First-principles data

[hybrid DFT (HSE06)] SrRbSb in P4/nmm: cell length a = 5.673 Å, lattice parameter c = 8.606 Å, mass per unit volume = 3.536 g cm⁻³, average nearest-neighbour interatomic distance = 3.437 Å, average Rb nearest-neighbor distance = 3.666 Å